First-principles data

Within r²SCAN+rVV10, the reaction Ge-H* + TiCl4 → Ge-TiCl3* + HCl (ligand exchange on a hydrogen-ended surface) on Ge(100)-(2×1), with one H on each dimer atom (1.28 nm² cell) (remark: not checked against measurements) is found to have an E_a (relative to the adsorbed state) of 1.31 eV, an E_TS − E(separated reactants) of 0.88 eV, a reverse activation barrier measured from the adsorbed final state of 0.28 eV and an overall reaction barrier, maximum energy rise from any state to a subsequent state, including product desorption of 1.31 eV. Within r²SCAN+rVV10, the reaction WF5* + H2 → WHF4* + HF on amorphous Al2O3 with 7.2 OH per nm², carrying the product of O-H* + WF6 → O-WF5* + HF (1.11 nm² cell) (remark: not checked against measurements; one patch of a glass that a learned potential made; the precursor's own reaction is doubtful; the slab has a lower form) is found to have an activation energy E_a referenced to the adsorbed state of 1.70 eV, an energy of the transition state with respect to the separated reactants of 1.54 eV, a reaction energy to the adsorbed products, relative to the separated reactants of 0.72 eV, a ΔE, separated reactants → separated products of 1.61 eV and an energy required to desorb the gaseous product of 0.89 eV. The reaction O-H* + Si2H6 → O-SiH2(SiH3)* + H2 on methylated amorphous SiO2 (a model of SiOCH), with 2.8 Si-CH3 and 1.4 OH per nm² (1.45 nm² cell) was studied in optB88-vdW//r²SCAN+rVV10 (remark: r2SCAN+rVV10 missed its lab check on barriers; one patch of a glass that a learned potential made; the slab may have a lower form), where its activation energy E_a referenced to the adsorbed state equals 1.66 eV and its energy of the transition state with respect to the separated reactants equals 1.06 eV. The reaction PH2(tBu) → PH2* + tBu* (PH2(tBu) = (tert-butyl)phosphine) on Si₀.₅Ge₀.₅(100)-p(2×2) (bare surface, buckled dimers) (lateral cell area: 1.22 nm²) was studied in rev-vdW-DF2//r²SCAN+rVV10 (remark: r2SCAN+rVV10 missed its lab check on barriers; a lower path may exist; one random arrangement of the alloy), where its activation energy E_a referenced to the adsorbed state equals 2.45 eV and its energy of the transition state with respect to the separated reactants equals 0.93 eV. The reaction N-H* + GaEt3 → N-GaEt2* + C2H6 (first ligand exchange) on β-phase Si₃N₄(0001) with surface group densities of 6.0 nm⁻² (NH₂) and 6.0 nm⁻² (NH) (1.50 nm² slab cell) was studied in RPBE//r²SCAN+rVV10 (remark: r2SCAN+rVV10 missed its lab check on barriers), where its E_a (relative to the adsorbed state) equals 1.36 eV, its E_TS − E(separated reactants) equals 1.60 eV, its reverse activation barrier measured from the adsorbed final state equals 1.67 eV and its overall reaction barrier, maximum energy rise from any state to a subsequent state, including product desorption equals 1.60 eV. Within r²SCAN+rVV10, the reaction C4H9S* → C4H9* + S* at a full inhibitor layer of butanethiol (bound by BuSH → C4H9S* + ½ H2; 6.1 per nm²) on clean cobalt (0001) surface (lateral cell area: 1.47 nm²) (remark: this method missed its lab check on layers' densities and losses; other bonds change too) is found to have an E_a of 0.97 eV. Within ωB97M-V//r²SCAN+rVV10, the reaction C4H9O2* + H2O → C4H10O2 + OH* at a full inhibitor layer of butanal (bound by butanal + H* → C4H9O*; 3.0 per nm²) on hydroxylated monoclinic ZrO2(-111), with 4.5 bridging OH per nm² (1.33 nm² cell) (remark: r2SCAN+rVV10 missed its lab check on layers' densities and losses; a higher saddle may lie on the way) is found to have an activation energy E_a referenced to the adsorbed state of 1.43 eV and an energy of the transition state with respect to the separated reactants of 0.11 eV. The reaction O-H* + SnI4 → O-SnI3* + HI (first ligand exchange) on hydroxylated β-Ga2O3(010), with 5.8 terminal OH and 5.8 bridging OH per nm² (1.37 nm² cell) was studied in ωB97M-V//r²SCAN+rVV10 (remark: r2SCAN+rVV10 missed its lab check on barriers; a higher saddle may lie on the way), where its energy barrier measured from an intermediate equals 0.93 eV, its E_TS − E(separated reactants) equals -0.62 eV, its activation energy of the reverse reaction starting from an intermediate equals 0.93 eV and its overall reaction barrier, maximum energy rise from any state to a subsequent state, including product desorption equals 1.35 eV. Within RPBE//r²SCAN+rVV10, the reaction NH3(g) + H* → NH2* + H2(g) (exchange with a surface group; the two bonds swap partners) at a surface Si atom on hydrogen-covered 4H-SiC(0001) (0.98 nm² slab cell) (remark: not checked against measurements) is found to have an E_a (relative to the adsorbed state) of 1.86 eV, an E_TS − E(separated reactants) of 1.90 eV, a reverse activation barrier measured from the adsorbed final state of 2.02 eV and an overall reaction barrier, maximum energy rise from any state to a subsequent state, including product desorption of 1.90 eV. Within rev-vdW-DF2//r²SCAN+rVV10, the reaction BH3(g) → BH2* + H* (dissociative adsorption) at the two atoms of one dimer (bare Si and bare Si) on otherwise H-terminated Si(001)-(2×1) (2.36 nm² slab cell) (remark: r2SCAN+rVV10 missed its lab check on barriers; a higher saddle may lie on the way; the saddle covers only a later part of the step) is found to have a barrier height with respect to the start of the path of 0.04 eV, an E_TS − E(separated reactants) of -2.02 eV and a barrier for the reverse reaction of 0.07 eV. The etch step *RuO3 + *Cl → RuO3Cl(g) (the Ru is an adatom, and takes Cl from the terrace) on Ru(0001) with its terrace covered by 4.0 Cl per nm² (lateral cell area of 1.01 nm²) was studied in rev-vdW-DF2//r²SCAN+rVV10 (remark: not checked against measurements; a higher saddle may lie on the way; a lower path may exist; a structure isn't fully relaxed), where its E_a equals 1.04 eV. Within optB88-vdW//r²SCAN+rVV10, the reaction HfCp(NMe2)3 → Hf(C5H5)(NMe2)2* + NMe2* (HfCp(NMe2)3 = (cyclopentadienyl)tris(dimethylamido)hafnium) on a-Ta₂O₅ with a surface OH coverage of 4.7 per nm² (lateral cell area: 1.27 nm²) (remark: r2SCAN+rVV10 missed its lab check on barriers; one patch of a glass that a learned potential made; the slab has a lower form) is found to have an activation energy E_a referenced to the adsorbed state of 0.23 eV and an energy of the transition state with respect to the separated reactants of -1.82 eV.